Simulation summary

## rhombohedral PbNb2O6 (R3m, No. 160)
r²SCAN results
6s-projected electron count per Pb site in the occupied bands: 1.8
barycentre of the filled part of the Pb 6s band referenced to the valence band edge Ev: -5.27 eV
6p-projected electron count per Pb site in the occupied bands: 0.8
barycentre of the filled part of the Pb 6p band referenced to the valence band edge Ev: -2.55 eV
4d-projected electron count per Nb site in the occupied bands: 2.5
barycentre of the filled part of the Nb 4d band referenced to the valence band edge Ev: -3.61 eV

## NaMoCl6 (P42/m)
r2SCAN+U+rVV10 results
hole effective mass mh* in the (001) plane: 15 m_e
hole mass parallel to the c-axis: 4.2 m_e

## Ni7 Si2 Y3 (R-3m, No. 166)
r²SCAN results
formation energy from the elements: -0.56 eV/atom

## Co1 F4 Mg1 (I41md, No. 109)
r2SCAN+U results
hole effective mass mh* in the (001) plane: 15 m_e
hole mass parallel to the c-axis: 21 m_e

## MgRh4Zn3 (R-3m)
r²SCAN results
spectral position of the reflectivity minimum: 570 nm
reflectance at the local minimum of the reflection spectrum: 45 %

## As2 Ni4 Y1 (P42/mnm, No. 136)
r²SCAN results
Fermi-level density of states: 0.73 per eV per atom

## Zr (R-3m, No. 166)
r²SCAN results
ε′(633 nm): -2.1
imaginary part of the relative permittivity at 633 nm: 24

## La2 Mo3 O12 (C2/c, No. 15)
r²SCAN results
average QTAIM charge of La: 2.31 e
average QTAIM charge of Mo: 2.75 e
average QTAIM charge of O: -1.07 e